First-principles data

We ran DFT-r2SCAN on the 99Ru Mössbauer spectrum of Ba3FeRu2O9 (space group P63mc) and found that its mean isomer shift against Ru metal is -0.16 mm/s.
We ran DFT-r2SCAN on the 99Ru Mössbauer spectrum of Ta5NiRu6 (space group Immm) and found that its mean isomer shift against Ru metal is -0.06 mm/s.
We ran DFT-r2SCAN on the 99Ru Mössbauer effect in tetragonal ordered Hf$_{2.5}$Zr$_{0.5}$Ru$_{2}$ (space group #123) and found that its mean isomer shift against Ru metal is -0.09 mm/s.
We ran DFT-r2SCAN on the 99Ru Mössbauer effect in orthorhombic MnRu$_{5}$Al$_{6}$ (space group #65) and found that its mean isomer shift against Ru metal is -0.40 mm/s.